hexagonal SnInBa [P-6m2]
functional: r²SCAN
magnetic moment: 0.00 μB/atom

tetragonal MnMgO$_2$ [P4/mmm], double counting: following, kelvin: 600
functional: PBEsol+DMFT at 600 K, paramagnetic
gap of the paramagnet by DMFT: 3.0 eV
paramagnet's largest lasting local moment along one axis by DMFT: 4.8 μB
largest instantaneous local moment along one axis by DMFT: 4.84 μB